[a collision-limit estimate on CCSD(T)//PBE0-D3(BJ)] the gas-phase reaction [Zr(SiH3)4]2 → 2 Zr(SiH3)4 (remark: not checked against measurements; a species has a lower, rearranged form): log10 of an upper bound on the high-pressure rate constant in s⁻¹ (200 °C) = -24.6, log10 of an upper bound on the high-pressure rate constant in s⁻¹ (300 °C) = -16.1, log10 of an upper bound on the high-pressure rate constant in s⁻¹ (400 °C) = -10.2
[ωB97M-V/SMD//B3LYP-D4] aqueous-phase reaction of HF2⁻ with Ge(GeH3)(OH)F-GeH3 (Ge cluster model) that breaks the Ge-Ge bond, 3 added explicit waters, c(etchant) = 1 mol/L, along the associative path (remark: this method missed its lab check; the change with temperature is unreliable; ωB97M-V's barriers for Ge and SiGe are far above those from measured etch rates): Gibbs energy barrier at 80 °C (largest rise from the reactants or any minimum reached first) = 135.8 kJ/mol, log10 of the Eyring rate per bond in s⁻¹ (80 °C, 1 mol/L of etchant) = -7.2
[ωB97M-V//r2SCAN+rVV10] SiHMe3 adsorbed on bare monoclinic HfO2(001), coverage 0.95 per nm², reacted: split into SiC3H9 (on Hf and O) and H (on Hf), 1 Si-H bond opened (remark: not checked against measurements; the surface is metastable, as it has a lower form; other products may be lower): reactive adsorption energy from the gas (negative if exothermic) = -2.40 eV
[PW6B95-D3(BJ)//ωB97X-D3(BJ)] the gas-phase addition Mo((CH3)3CN)2(N(CH3)2)2 + SiH4 → Mo((CH3)3CNH)((CH3)3CN)(N(CH3)2)2(SiH3) (remark: not checked against measurements): reaction enthalpy at 298 K = 25.4 kJ/mol